{"formula": "lutetium copper oxide (LuCuO2)", "sg": "P6_3/mmc", "case": "temperature: 300", "xc": "r²SCAN+U", "κL along c at 300 K (r2SCAN+U, phonon BTE) [W/(m·K)]": 23.96}
{"formula": "potassium indium antimonide (KIn2Sb2)", "sg": "R-3m", "case": "(10-11) slab", "xc": "r²SCAN+rVV10", "γ_surf [J m⁻²]": 0.21}
{"formula": "elpasolite-type K2LiFeF6", "xc": "DFT-r2SCAN", "average volume per atom [Å3/atom]": 12.7}
{"formula": "ordered Ta0.5Nb0.5C", "sg": "R-3m", "xc": "DFT-r2SCAN", "average volume per atom [Å3/atom]": 11.2}
{"formula": "intermetallic NiBe3", "sg": "P2_1/m", "xc": "DFT-r2SCAN", "heat of formation [eV atom⁻¹]": -0.29}
{"formula": "Sc3Ni2Os4", "sg": "I41/amd", "xc": "r²SCAN, harmonic", "lowest zone-centre optical mode frequency calculated with r2SCAN (negative if imaginary) [cm⁻¹]": 70, "r2SCAN maximum zone-center phonon frequency without the nonanalytic correction [cm⁻¹]": 294, "lowest cell-doubling phonon frequency (r2SCAN, negative if imaginary) [cm⁻¹]": 37, "largest imaginary phonon frequency (r2SCAN, given as negative, 0 if none) [cm⁻¹]": 0, "highest phonon frequency calculated with r2SCAN [cm⁻¹]": 295, "mean vibrational frequency from the r²SCAN functional [cm⁻¹]": 166}
{"formula": "ordered Mg0.5Hg0.5In", "sg": "P4/mmm", "xc": "r²SCAN+rVV10, from the Fermi surface", "mean plasma frequency [eV]": 9.53}
{"formula": "Mg3PbO", "sg": "Pm-3m", "case": "(211) surface", "xc": "r²SCAN+rVV10", "γ_surf [J m⁻²]": 0.82}
{"formula": "HfZr2O3", "sg": "P-62m", "xc": "DFT-HSE06", "calculated VBM–CBM gap [eV]": 0.00}
{"formula": "ordered MgTe0.5S0.5", "sg": "Pna2_1", "xc": "r²SCAN+rVV10", "εs": 7.2}
{"formula": "LiMgAgZnAs2", "sg": "P-4m2", "xc": "DFT-r2SCAN", "average volume per atom [Å3/atom]": 18.9}
{"formula": "Sc3HfN4", "sg": "Cmmm", "xc": "DFT-r2SCAN", "modulus of elasticity in shear [GPa]": 181, "Young's modulus E [GPa]": 430}